DFT results

BaOsTeO6 (space group P312), neutral interstitial O, 27-atom supercell, elemental reference states; SCAN (remark: doubtful: it includes the strain energy of another functional's geometry); E_f: 0.52 eV
ordered Mg0.5Hg0.5S (space group R-3m), neutral antisite Mg on the Hg sublattice, 28-atom supercell, elemental reference states; PET-OMAD-S (machine-learned potential); E_f: -0.86 eV
SbGaTe3 (space group P-1), neutral Sb-on-Te antisite (site 2 of 3), 30-atom cell, from the pure elements; HSE06+D3(BJ) (remark: doubtful: it includes the strain energy of another functional's geometry); E_f: 1.04 eV
Sc2Hf3NbN6 (space group C2/m), neutral N vacancy (site 1 of 2), 36-atom cell, from the pure elements; r²SCAN (remark: doubtful); E_f: 3.87 eV
Pt3Ni5Ge5Si3 (space group Cm), neutral antisite Ni on the Ge sublattice (site 2 of 4), 32-atom supercell, elemental reference states; MACE-MPA-0 (machine-learned potential); E_f: 1.26 eV
Zr3Ti3Au2 (space group Pmm2), neutral Au vacancy (site 1 of 2), 32-atom cell, from the pure elements; BEEF-vdW (remark: doubtful: it includes the strain energy of another functional's geometry); E_f: 3.91 eV
Mg4IrCu (space group P4/mmm), neutral C interstitial, 24-atom cell, from the pure elements; optPBE-vdW; E_f: 1.71 eV
ordered Ba0.5Sr0.25Ca0.25O (space group P2/m), neutral Ca vacancy defect, 32-atom supercell, elemental reference states; HSE (remark: doubtful: it includes the strain energy of another functional's geometry); E_f: 8.22 eV
Hf2Ti2N3 (space group P-1), neutral antisite Hf on the Ti sublattice, 35-atom supercell, elemental reference states; HSE (remark: doubtful: it includes the strain energy of another functional's geometry); E_f: 0.68 eV
TiAu2Ga (space group P4/mmm), neutral Au vacancy, 32-atom cell, from the pure elements; r²SCAN (remark: doubtful: it includes the strain energy of another functional's geometry); E_f: 0.66 eV
VW (space group Pm-3m), neutral W vacancy defect, 32-atom cell, W-rich growth conditions; GGA-PBEsol; E_f: 3.88 eV
TaAu5 (space group Amm2), neutral Au vacancy defect (site 2 of 5), 36-atom cell, Ta-rich growth conditions; SG4 (remark: doubtful: it includes the strain energy of another functional's geometry); E_f: 1.52 eV
CsZnAs (space group P-6m2), neutral Zn vacancy defect, 36-atom supercell, elemental reference states; MACE-MPA-0 (machine-learned potential); E_f: 1.50 eV
Hf6NbC7 (space group R-3m), neutral interstitial C, 42-atom supercell, elemental reference states; r2SCAN-L (remark: doubtful: it includes the strain energy of another functional's geometry); E_f: 3.92 eV
SrAuP (space group I-4m2), neutral P vacancy defect, 30-atom supercell, elemental reference states; vdW-DF2 (remark: doubtful: it includes the strain energy of another functional's geometry); E_f: 0.97 eV
ordered Ga0.4Al0.6As0.8Sb0.2 (space group Imm2), neutral F interstitial, 30-atom supercell, elemental reference states; GGA-PBEsol; E_f: -2.96 eV